Simulation summary

DFT (r2SCAN) predicts that a (116)-oriented surface of Ca₂HgP₃Pt₇ (I4̄m2) has a work function of 4.5 eV. DFT (r2SCAN) gives a (101̄)-oriented surface of C₅Nb₂Ta₄ (C2/m) a work function of 3.6 eV. DFT (r2SCAN) gives a (211)-oriented surface of L12 GeNi₃ (Pm3̄m) a work function of 4.6 eV. DFT (r2SCAN) gives a (112̄0)-oriented surface of 6H-perovskite Ba₃LiO₉Os₂ a work function of 4.4 eV. DFT (r2SCAN) gives the (023) surface of Ti4CuN2 (Cmcm) a work function of 3.7 eV. DFT (r2SCAN) predicts that a (211)-oriented surface of FeB-type BMn has a work function of 4.5 eV. DFT (PBEsol) predicts that a (103)-oriented surface of CoFe₄Ge (P4/mmm) has a work function of 4.9 eV. DFT (r2SCAN) predicts that a (111)-oriented surface of FeGa₂Mn (I4/mmm) has a work function of 4.3 eV. DFT (r2SCAN) predicts that a (211)-oriented surface of AuCd₃ (Pm3̄m) has a work function of 4.1 eV. DFT (r2SCAN) predicts that a (101̄2)-oriented surface of Ge₃Sc₅ (P6₃/mcm) has a work function of 3.7 eV. DFT (r2SCAN) gives the (012) surface of ScCrC2 (Pmmn) a work function of 3.7 eV. DFT-LDA predicts that a (101̄1)-oriented surface of Pd₂Y₃ (R3̄) has a work function of 3.5 eV.